Simulation summary

crystal	symmetry	theory	result
Zn$_{5}$Pt$_{2}$Ir	I4/mmm	DFT (r2SCAN)	interband contribution to ε$_{2}$ at 0.5 eV 58; interband contribution to ε$_{2}$ at 0.75 eV 34; interband contribution to ε$_{2}$ at 1 eV 25; interband contribution to ε$_{2}$ at 1.25 eV 19; interband contribution to ε$_{2}$ at 1.5 eV 15; interband contribution to ε$_{2}$ at 2 eV 15
ZnNiGaO4	C2/c	r2SCAN+U	avg. Bader vol. (Zn) 10.5 Å³; avg. Bader vol. (Ni) 7.5 Å³; avg. Bader vol. (Ga) 6.9 Å³; avg. Bader vol. (O) 11.4 Å³
GaIn$_{2}$Au$_{8}$	Immm	DFT (r2SCAN)	real permittivity ε′ at 633 nm -14; imaginary part of the dielectric function at 633 nm 18
In$_{3}$CuY$_{3}$Ge$_{2}$	P$\bar{6}$2m	DFT (r2SCAN)	V$_{zz}$ at the Y nucleus 1.99 ×10²¹ V/m²; η$_{Q}$(Y) 0.10; V$_{zz}$ at the Cu nucleus -2.09 ×10²¹ V/m²; η$_{Q}$(Cu) 0.00; size of the Cu NMR quadrupolar coupling C$_{Q}$ 11.1 MHz; highest nuclear quadrupole resonance frequency of copper 5.56 MHz
In$_{2}$AuSe	Cmc2$_{1}$	r2SCAN+rVV10	DOS at E$_{F}$ 0.15 per eV per atom
Cs$_{3}$PO$_{4}$	Pnma	DFT (r2SCAN)	elastic constant C$_{44}$ 15.2 GPa; elastic constant C$_{55}$ 14.4 GPa; elastic constant C$_{66}$ 17.4 GPa
SrCaBi2	P4/mmm	r2SCAN+rVV10	reflectance at a wavelength of 450 nm 26 %; reflectance at a wavelength of 550 nm 60 %; reflectance at a wavelength of 633 nm 71 %; reflectance at a wavelength of 650 nm 72 %
BaAuGa	P-6m2	DFT (r2SCAN)	5d-projected local density of states at the Fermi level per eV per barium atom 0.34; 5d-projected local density of states at the Fermi level per eV per gold atom 0.070; 4s-projected local density of states at the Fermi level per eV per gallium atom 0.039; 4p-projected local density of states at the Fermi level per eV per gallium atom 0.73
UAl$_{2}$Ba$_{3}$O$_{8}$	P$\bar{3}$m1	r2SCAN+U shifted to the HSE06 gap	long-wavelength refractive index 1.86; clamped-ion dielectric permittivity ε(∞) 3.46; real part of the complex refractive index at 589 nm 1.89; long-wavelength birefringence 0.048; birefringence at 589 nm 0.049; V-number 37
LaBa$_{5}$	P2/m	DFT (r2SCAN)	net magnetic moment μ 0.00 μ_B/atom
C16H12N2S3	P-1	r2SCAN+rVV10	effective electron mass at 10° to the [101] direction 6.1 mₑ; conduction-band effective mass 14° off the ac-plane normal 15 mₑ
La$_{2}$SrGe$_{6}$	P6/mmm	DFT (r2SCAN)	Ge–Ge nearest-neighbor distance 2.51 Å; shortest La–Ge distance 3.35 Å; shortest Sr–Ge distance 3.37 Å
LaY2Rh	Cmcm	DFT (r2SCAN)	ρλ figure of merit along the worst transport axis 31.3 ×10⁻¹⁶ Ω m²; charge-current spin polarization P$_{j}$ -15 %
Pt$_{4}$HfMg$_{3}$	Pmma	DFT (r2SCAN)	reflectance at a wavelength of 450 nm 56 %; reflectance at a wavelength of 550 nm 59 %; reflectance at a wavelength of 633 nm 63 %; reflectance at a wavelength of 650 nm 63 %
In$_{3}$NiNb$_{12}$	Pmmm	DFT (r2SCAN)	mean Bader effective charge Q$_{B}$ of Nb 0.29 e; mean Bader effective charge Q$_{B}$ of Ni -1.04 e; mean Bader effective charge Q$_{B}$ of In -0.81 e
Ti4NiRu	P4/mmm	DFT (r2SCAN)	shortest Ti–Ni distance 2.62 Å; shortest Ti–Ru distance 2.64 Å
C$_{14}$H$_{6}$Ag$_{2}$N$_{2}$O$_{10}$U	P$\bar{1}$	r2SCAN + spin-orbit coupling	electronic band gap at the r2SCAN+SOC level 1.50 eV
UPbNa$_{2}$Br$_{8}$	P2/m	r2SCAN+U	V/N 34.9 A^3/atom
K$_{4}$IO$_{6}$	R$\bar{3}$c	hybrid DFT (HSE06)	calculated band gap 0.76 eV
AmLiRb$_{2}$Cl$_{6}$	Fm$\bar{3}$m	r2SCAN+rVV10	n-type DOS effective mass 12 mₑ; N$_{c}$ at 300 K 9.8e+20 cm^-3; separation between the lowest conduction band and the next one of the same spin 2.50 eV; hole effective mass 17 mₑ; hole DOS effective mass 10 mₑ; N$_{v}$ at 300 K 8.5e+20 cm^-3
Al4As2O9	Pbam	DFT (r2SCAN)	elastic constant C$_{11}$ 179 GPa; elastic constant C$_{12}$ 85.1 GPa; elastic constant C$_{13}$ 69.1 GPa; elastic constant C$_{22}$ 185 GPa; elastic constant C$_{23}$ 76.0 GPa; elastic constant C$_{33}$ 303 GPa
Zn$_{2}$Au$_{2}$AgCu$_{2}$	C2/m	DFT (r2SCAN)	interband contribution to ε$_{2}$ at 3 eV 7.9; interband contribution to ε$_{2}$ at 5 eV 4.6
CoZnO$_{3}$	C2/c	r2SCAN+U	rigidity modulus 57.1 GPa; E 155 GPa; Poisson's ratio ν 0.35; ρ$_{calc}$ 5.73 g/cc; modulus of hydrostatic compression 173 GPa; elastic anisotropy (universal index) 1.9
RuAcPN	P4/nmm	DFT (r2SCAN)	ρλ figure of merit along the worst transport axis 24.7 ×10⁻¹⁶ Ω m²
Pb$_{2}$Cd$_{2}$K$_{3}$Cs	Pm	hybrid DFT (HSE06)	calculated min. direct gap 0.59 eV; calculated band-gap energy (incl. SOC) 0.26 eV; calculated min. direct gap (incl. SOC) 0.54 eV
Cr$_{2}$La$_{2}$BaO$_{7}$	I4/mmm	r2SCAN+U	K/μ 1.73; longitudinal wave speed c$_{L}$ 6.62 km s⁻¹; transverse elastic wave velocity v$_{t}$ 3.78 km s⁻¹; average elastic wave velocity v$_{m}$ 4.20 km s⁻¹; θ$_{Debye}$ 531 K; theoretical minimum κ$_{L}$ 1.4 W/(m·K)
Al$_{2}$CoZr$_{3}$Hf$_{3}$	P$\bar{6}$2m	DFT (r2SCAN)	rigidity modulus 62.9 GPa; E 160 GPa; Poisson's ratio ν 0.27; ρ$_{calc}$ 8.57 g/cc; modulus of hydrostatic compression 115 GPa; elastic anisotropy (universal index) 0.01
AuY$_{2}$Si$_{2}$	C2/m	DFT (r2SCAN)	E$_{f}$ -0.87 eV/atom
CuRhNa$_{2}$H$_{6}$	P$\bar{3}$m1	DFT (r2SCAN)	effective mass of holes in the a–b plane 2.4 mₑ; effective mass of holes in the c direction 0.51 mₑ
InNi$_{12}$Zr$_{3}$	P4/mmm	DFT (r2SCAN)	rigidity modulus 86.0 GPa; E 223 GPa; Poisson's ratio ν 0.30; ρ$_{calc}$ 8.90 g/cc; modulus of hydrostatic compression 184 GPa; elastic anisotropy (universal index) 0.37
SrZn2InSn	I4mm	DFT (r2SCAN)	interband contribution to ε$_{2}$ at 3 eV 17; interband contribution to ε$_{2}$ at 5 eV 4.8
Ni$_{2}$CoV	I$\bar{4}$m2	DFT (r2SCAN)	3d-projected local density of states at the Fermi level per eV per vanadium atom 0.65; 3d-projected local density of states at the Fermi level per eV per cobalt atom 0.57; 3d-projected local density of states at the Fermi level per eV per nickel atom 0.62